First-principles data

We ran r²SCAN with HSE06 band edges on the C₄₉-TiSi₂/Si(111) interface, with segregated Sc (remark: this method failed its lab check) and found that its n-type Schottky barrier height is 0.40 eV and its p-type Schottky barrier height is 0.72 eV. We ran r²SCAN with hybrid band edges on amorphous Al₀.₅Ho₀.₅O₀.₉₁N₀.₃₉ in contact with GaN (remark: a learned potential made the glass; this method failed a lab check: barrier for electrons; 4f levels left out) and found that its conduction band lineup (insulator measured from the semiconductor) is 1.227 eV. We ran r²SCAN with HSE06 band edges on the W/diamond(111) interface (remark: this method failed its lab check) and found that its n-type Schottky barrier height is 4.37 eV and its p-type Schottky barrier height is 0.93 eV. When a Hf(0001)/Si₂CN₄(100) stack is calculated with r²SCAN+rVV10 with HSE06 band edges (remark: this method failed a lab check: a barrier's change between two metals on one substrate), the n-type Schottky barrier height is 2.67 eV and the p-type Schottky barrier height is 3.09 eV. When the OsO₂/β-Ga₂O₃(001) interface is calculated with r²SCAN with HSE06 band edges (remark: this method failed its lab check), the n-type Schottky barrier height is 1.49 eV and the p-type Schottky barrier height is 2.70 eV. When Pt(111) on BiOCl(001) (matlockite structure) is calculated with r²SCAN+rVV10 with HSE06 band edges, the n-type Schottky barrier height is 0.58 eV. When the Dy/ZnSe(110) interface is calculated with r²SCAN with HSE06 band edges (remark: this method failed a lab check: a barrier's change between two contacts on one III–V crystal; this method failed a lab check: a barrier's change between two nitrides or other such compounds on Si or Ge; 4f levels left out), the n-type Schottky barrier height is 0.17 eV and the p-type Schottky barrier height is 2.12 eV. We ran r²SCAN with HSE06 band edges on the Hf₂Ga₃/H-terminated diamond(001) interface (remark: this method failed its lab check) and found that its n-type Schottky barrier height is 4.68 eV and its p-type Schottky barrier height is 0.62 eV. When the Ta₂Co/3C-SiC(001) interface is calculated with r²SCAN with HSE06 band edges (remark: this method failed its lab check), the n-type Schottky barrier height is 0.59 eV and the p-type Schottky barrier height is 1.63 eV. When the V₃Si/InP(110) interface is calculated with r²SCAN with HSE06 band edges (remark: this method failed a lab check: a barrier's change between two contacts on one III–V crystal; this method failed a lab check: a barrier's change between two nitrides or other such compounds on Si or Ge), the n-type Schottky barrier height is 0.38 eV and the p-type Schottky barrier height is 0.95 eV. When the HfRh/AlN(0001) interface is calculated with r²SCAN with HSE06 band edges (remark: this method failed its lab check), the n-type Schottky barrier height is 2.56 eV and the p-type Schottky barrier height is 3.05 eV. Measurements on Cr on GaAs find a Schottky barrier for electrons of 0.82 eV (300 K, n-type; average where reported values spread) and a Schottky barrier for holes of 0.56 eV (thick diode, I-V). We ran r²SCAN with HSE06 band edges on Cr on GaAs(001) (remark: this method failed a lab check: a barrier's change between two contacts on one III–V crystal; this method failed a lab check: a barrier's change between two nitrides or other such compounds on Si or Ge) and found that its n-type Schottky barrier height is 0.64 eV and its p-type Schottky barrier height is 0.58 eV. We ran r²SCAN with HSE06 band edges on Zr2Ni on 6H-SiC(0001) (remark: this method failed its lab check) and found that its n-type Schottky barrier height is 0.48 eV and its p-type Schottky barrier height is 2.43 eV. We ran r²SCAN with HSE06 band edges on the LaSi/c-BN(110) interface (remark: this method failed its lab check) and found that its n-type Schottky barrier height is 2.09 eV and its p-type Schottky barrier height is 3.69 eV. We ran DFT-HSE06 on B in place of Ge at the interface of Y3Ge5(0001) on Ge(111) (1.2×10¹⁴ per cm²) (remark: an idealized interface; the same calculation in r2SCAN failed its lab check) and found that its Φ_Bn is 0.53 eV and its Φ_Bp is 0.22 eV. When the W(110)/Mg-terminated KMgF₃(001) interface is calculated with r²SCAN+rVV10 with HSE06 band edges, the n-type Schottky barrier height is 4.30 eV. When the YIn/GaN(0001̄) interface is calculated with r²SCAN with HSE06 band edges (remark: this method failed its lab check), the n-type Schottky barrier height is 0.48 eV and the p-type Schottky barrier height is 2.67 eV. We ran r²SCAN with HSE06 band edges on the Gd₃Si₅/N-terminated diamond(111) interface (remark: this method failed its lab check; 4f levels left out) and found that its n-type Schottky barrier height is 2.48 eV and its p-type Schottky barrier height is 2.81 eV. We ran r²SCAN with HSE06 band edges on the Ta₂Ni/GaN(0001̄) interface (remark: this method failed its lab check) and found that its n-type Schottky barrier height is 1.03 eV and its p-type Schottky barrier height is 2.12 eV. We ran r²SCAN+rVV10 with HSE06 band edges on Pt(111) on BeO(10−10) (wurtzite structure) and found that its n-type Schottky barrier height is 6.11 eV. We ran r²SCAN with HSE06 band edges on TaV2 on BAs(001) (remark: this method failed its lab check) and found that its n-type Schottky barrier height is 0.75 eV and its p-type Schottky barrier height is 1.01 eV. When the Mo(110)/MgO(110) interface is calculated with r²SCAN+rVV10 with HSE06 band edges, the n-type Schottky barrier height is 2.60 eV. We ran r²SCAN with HSE06 band edges on the V₂C/AlN(101̄0) interface (remark: this method failed its lab check) and found that its n-type Schottky barrier height is 1.99 eV and its p-type Schottky barrier height is 3.62 eV. When amorphous Ti0.6Zr0.4O1.22N0.52 on 4H-SiC is calculated with r²SCAN with hybrid band edges (remark: a learned potential made the glass; this method failed a lab check: barrier for electrons), the conduction band lineup (insulator measured from the semiconductor) is -0.768 eV.